{"formula": "PtAgCu3", "sg": "R3m, No. 160", "xc": "HSE", "density of states within about 0.2 eV of the Fermi level [states/eV per atom]": 0.268}
{"formula": "MgAlIn2", "sg": "I-4m2, No. 119", "case": "ε_biax = +3% in the (001) plane, all other strains zero", "xc": "HSE", "remark": "doubtful", "energy relative to the unstrained cell [meV/atom]": 13.99}
{"formula": "Ta5Fe", "sg": "P4/mmm, No. 123", "xc": "HSEsol", "bulk modulus [GPa]": 197}
{"formula": "Cs2Be2Br5Cl", "sg": "Cm, No. 8", "xc": "r²SCAN", "hole mass (harmonic mean over directions) [m_e]": 3.421, "highest zone-centre vibration of the computed cell [cm⁻¹]": 558.6, "energy of mixing from CsBeCl3 and CsBeBr3 in the C2/m structure [meV/atom]": -2.442}
{"formula": "CuBi3O6", "sg": "P2/m, No. 10", "xc": "GGA-PBEsol", "remark": "doubtful: two programs disagree under PBEsol", "mean electron mass [electron masses]": 1.35}
{"formula": "Y2Ge2O7", "sg": "C2/m, No. 12", "case": "-1% (001) biaxial strain", "xc": "DFT-LDA", "theoretical smallest direct gap [eV]": 4.302}
{"formula": "CsK2AsO4", "sg": "I-42m, No. 121", "xc": "HSE06+BSE", "binding energy of the lowest direct exciton [eV]": 1.182, "refractive index at 589 nm with excitons": 1.731}
{"formula": "In2STe2", "sg": "Imm2, No. 44", "xc": "HSE", "energy of formation [eV per atom]": -0.48}
{"formula": "Ti3Rh2Ag", "sg": "P4/mmm, No. 123", "xc": "HSE", "remark": "doubtful", "density of states within about 0.2 eV of the Fermi level [states/eV per atom]": 0.461}
{"formula": "PdNi2Sn4", "sg": "R-3m, No. 166", "xc": "MACE-MPA-0 (machine-learned potential)", "elastic constant C44 [GPa]": 45.30, "Poisson's ratio (Hill average)": 0.317, "longitudinal speed of sound in a polycrystal [km/s]": 4.043, "transverse speed of sound in a polycrystal [km/s]": 2.094, "elastic Debye temperature [K]": 257.7}
{"formula": "NbSnPt2Se8", "sg": "P2/m, No. 10", "xc": "r²SCAN+rVV10", "mean distance from the Nb site to its 6 nearest neighbours [Å]": 2.618}
{"formula": "Al4P3As", "sg": "R3m", "case": "at 8 GPa", "xc": "vdW-DF-cx", "volume [Å³ per atom]": 19.5}